Computed values

[one-shot HSE06 on r2SCAN+rVV10 orbitals and geometries] a free-standing (001) film of 8 cation layers cut from polar orthorhombic (Pca21) HfO2, polar axis c, with 2 H2O taken up on each face and 1 × (H⁺ taken off on the positive face and H⁺ added on the negative face) per 26 Å² cell (remark: not checked against measurements; rough, as the bare film leaves this phase): H₂O adsorption energy per cell relative to the bare film (negative = favorable) = -4.584 eV
[r2SCAN on r2SCAN+rVV10 geometries] polar o-phase (Pca21) Hf₀.₅Zr₀.₅O₂ (011) film with 8 layers of metal ions and vacuum on both sides, polar axis c, Hf and Zr in alternate planes, at -3% biaxial strain, with 1 × (OH⁻ added on the positive face and H⁺ added on the negative face) per 35 Å² cell (remark: not checked against measurements; rough, as the bare film leaves this phase): H₂O uptake energy of the bare film, normalised to the number of charge pairs placed on its faces (negative if favourable) = -0.664 eV
[HSE06 on r2SCAN+rVV10 geometries] polar o-phase (Pca21) ZrO₂ (001) film with 6 layers of metal ions and vacuum on both sides, polar axis c, with 1 × (O replaced by 2 Cl) on each face per 27 Å² cell, faces named by its polarization as cut (remark: not checked against measurements; the film left that phase as it relaxed, and what it became depends on the search; rough, as the bare film leaves this phase): surface reaction energy for HCl on the bare film, per O swapped for 2 Cl with H₂O eliminated (negative if downhill) = -0.850 eV